Q: What does DD-r2SCAN give for the W interstitial in monoclinic hafnium(IV) oxide [#14] (total magnetization (μB): 0 for q = 0, 1 for q = -1) (remark: the spin is unsure; a lower electronic state was found; the host also self-traps holes; such values missed their lab check)?
A: The vertical PL energy, valence band hole captured by the defect at q = -1 is 4.47 eV.

Q: What does PW6B95-D3(BJ)//ωB97X-D3(BJ) give for the gas-phase oxygen transfer Rh(EtCp) + N2O → RhO(EtCp) + N2 (remark: the same calculation in ωB97M-V missed its lab check on transition metals' reaction enthalpies)?
A: The enthalpy change of the reaction at 298 K is -254.6 kJ/mol.

Q: What does harmonic transition-state theory on optB88-vdW//rev-vdW-DF2 give for the elementary reaction Co(acac)3(ads) + O(ads) → Co(CH3C(O)CHC(CH2)O)(acac)2(ads) + OH(ads) on the Co(0001) surface (acac: acetylacetonate) (remark: the same calculation in rev-vdW-DF2 missed its lab check on barriers; the barrier may be far too high, as the path may not begin at the reactant's lowest pose; only an estimate, as no saddle converged)?
A: The lg(k_f/s⁻¹) at 200 °C, site-normalised, unit coverages is 3.1, the lg(k_f/s⁻¹) at 300 °C, site-normalised, unit coverages is 4.8, the lg(k_f/s⁻¹) at 400 °C, site-normalised, unit coverages is 6.1 and the log₁₀(k_−1/s⁻¹), reverse step, per site with θ = 1 for each reacting adsorbate, T = 300 °C is 5.4.

Q: What does PBEsol ΔSCF on HSE06 geometries give for a Si atom (bonded to 1 F at 1.63 Å, 1 O at 1.65 Å, 1 Si at 2.35 Å and 1 Ge at 2.43 Å; bonded to the added F; 0.3 Å into the Si0.75Ge0.25 from the Si0.75Ge0.25/SiO2 interface at the channel's upper face) at an O vacancy with added 2 F (charge 0; 0.2 Å into the Si0.75Ge0.25 from the Si0.75Ge0.25/SiO2 interface at the channel's upper face) in a stack of HfO2/SiO2 on Si0.75Ge0.25(001) strained to Si (remark: atoms' shifts narrowly missed their lab check; one small model of the interface; the alloy is an ordered stand-in; the frozen core made Si's shifts 12% too large in test molecules)?
A: The shift in the silicon 2p core-electron binding energy from its mean inside the pristine Si0.75Ge0.25 is 2.00 eV, the Si 2p initial-state shift with respect to the average binding energy in the interior of the Si0.75Ge0.25 without the defect is 1.42 eV and the core-hole relaxation part of the Si 2p chemical shift with respect to the mean line inside the defect-free Si0.75Ge0.25 is 0.58 eV.

Q: What does rev-vdW-DF2 give for the band of the bend of CH bonded to two C and Hf (the 6th highest in wavenumber of 6 such; 3 modes per cell) at the reacting site before the step O-H* + (O)2Hf(C5H5)(NMe2)* → (O)3Hf(C5H5)* + HNMe2 (earlier: HfCp(NMe2)3 binds at O-H and loses NMe2 as HNMe2, then the grafted group loses NMe2 as HNMe2 to another O-H) on SiO2 (amorphous, surface OH: 4.1 nm⁻²) (supercell cross-section 1.5 nm²) (remark: not checked against measurements; one small patch, and a learned potential made the glass)?
A: The IR intensity per cell with the field normal to the surface is 120 km/mol.

Q: What does r2SCAN ΔSCF give for a Zn atom (neighbours O at 1.90, 1.93 and 1.97 Å; H at 1.82 Å; nearest metal Zn at 2.80 Å; 1.82 Å from the defect) at an O vacancy holding two H (charge 0; as two H on metals; the missing O was bonded to 1 In and 3 Zn; nearest metals Zn at 1.8 Å, In at 1.9 Å, Zn at 2.0 Å, Zn at 3.2 Å and Zn at 3.2 Å) in low-density a-InGaZnO4 model with ρ = 4.75 g·cm⁻³ (remark: not checked against measurements; a learned potential made the glass; includes a lasting rearrangement of the glass)?
A: The Zn 2p XPS binding energy shift vs. the mean over Zn atoms in the defect-free film is 0.15 eV.

Q: What does PBE0-D3(BJ)/SMD//B3LYP-D4 with 12 explicit outer waters give for the aqueous equilibrium [Cd(HSO4)(H2O)5]⁺ ⇌ [Cd(SO4)(H2O)5] + H⁺ (ligand, in any protonation state: sulfate) (remark: the same calculation in ωB97M-V/SMD missed its lab check; the method's mean absolute error on like measurements is 2.2 log units)?
A: The pKa (25 °C) is -2.8.

Task: estimate the r²SCAN result for a Ta-on-Hf substitution next to a N-on-O substitution in HfZrO4 (hafnium zirconate) [#7] (polar orthorhombic phase, alternating Hf/Zr (001) layers, charge state -2, O site coordinated by 2 Hf (2.13–2.25 Å) and 2 Zr (2.13–2.26 Å)) (remark: such values missed their lab check).
Answer: initial-state O 1s core-level binding energy shift relative to the pristine crystal for an atom 3.1 Å from the defect center -0.28 eV, initial-state O 1s core-level binding energy shift relative to the pristine crystal for an atom 3.2 Å from the defect center -0.32 eV, initial-state O 1s core-level binding energy shift relative to the pristine crystal for an atom 3.4 Å from the defect center -0.23 eV, initial-state O 1s core-level binding energy shift relative to the pristine crystal for an atom 3.6 Å from the defect center -0.28 eV and initial-state O 1s core-level binding energy shift relative to the pristine crystal for an atom 4.5 Å from the defect center -0.43 eV

Task: estimate the HSE06-D3(BJ)//r2SCAN+rVV10 result for the reaction Sn(C2H5)* + F* + Zn(C2H5)2(g) → Sn(C2H5)2* + ZnF(C2H5)(g) at a top Sn atom (originally bonded to 6 F) on SnF4(001) (1.65 nm² cell) (remark: not checked against measurements; a state may be metastable).
Answer: reaction energy ΔE for taking up the ligand 0.56 eV

Q: What does PBE0-D3(BJ)/SMD//B3LYP-D4 give for the aqueous cleavage of the Hf-O bond of HfF3-OSi(OH)3 (a cluster model of a silicate of Hf) by water (3 further explicit waters, in pure water, hydrolysis) (remark: this method missed its lab check; the change with temperature is unreliable; the metal has fewer neighbors than in many solids, so may react far more easily than its film; the metal may hold too few waters; ωB97M-V's barriers on metals are below measured ones; forms with a further bridge, which can be much lower, were left out)?
A: The log10 of the Eyring rate constant per bond (s⁻¹) in pure water at 80 °C is 3.3 and the log10 of the Eyring rate constant per bond (s⁻¹) in pure water at 160 °C is 5.0.

Task: estimate the harmonic transition-state theory on r2SCAN+rVV10//rev-vdW-DF2 result for the surface reaction SiH2I2(ad) → SiHI2(ad) + H(ad) on the Si termination of C54-TiSi2(111) in the presence of 10.3 preadsorbed Cl atoms per nm² (cell cross-section 1.36 nm^2) (remark: the same calculation in rev-vdW-DF2 missed its lab check on clean surfaces' barriers; the layer has a lower arrangement that the search missed; the surface itself rearranges; counts from the reactant's rearranged layer; may include a further rebuilding of the surface; the barrier may be too low, as DFT didn't follow the whole path).
Answer: log10 of the reactive sticking coefficient at 300 °C, neglecting site blocking by the layer -13.6

Task: estimate the PBEsol ΔSCF on HSE06 geometries result for the mean line of the regular Si atoms inside the amorphous SiO2 in a stack of a-SiO2 on rutile SnO2(101) (remark: one small model of the interface).
Answer: core-level Si 2p binding energy (from the valence band maximum of rutile SnO2, calibrated to one measured line) 100.69 eV

Task: estimate the r2SCAN-D4//ωB97X-D3(BJ) result for the gas-phase protolysis AlFI2 + HI → AlI3 + HF.
Answer: enthalpy change of the reaction at 298 K 38.0 kJ/mol

Task: estimate the optB86b-vdW on r2SCAN geometries result for vacancy-mediated migration of Pd in VN (vanadium(III) nitride) [#187] (substitutional on the N site, paired with V_N) (remark: the same calculation in r2SCAN missed its lab check; an upper bound).
Answer: Q at fixed vacancy concentration 2.25 eV

Task: estimate the LAK on r2SCAN geometries result for an O atom (bonded to 1 In and 2 Ga at 1.89 to 2.12 Å) in amorphous ternary oxide containing indium and gallium in a mole ratio of 2 to 1 (quenched sample no. 6, free of defects) (remark: such values missed their lab check; a learned potential made the glass).
Answer: oxygen-17 quadrupolar coupling C_Q 4.46 MHz

Task: estimate the HSEsol result for a Ti-on-Hf substitution next to a La-on-Hf substitution in HfSiO4 (hafnium(IV) silicate) [#141] (ground-state structure at each charge state q) (remark: the supercell may bias an open shell's anisotropy; not checked against measurements).
Answer: strain derivative of the formation energy in charge state 0 under tensile biaxial strain in the (001) plane -176 meV/%, dE_f/dε for uniaxial stress ∥ [100] (ε > 0 in tension, q = 0, min. over orientations) -109 meV/% and dE_f/dε for uniaxial stress ∥ [100] (ε > 0 in tension, q = 0, max. over orientations) -57 meV/%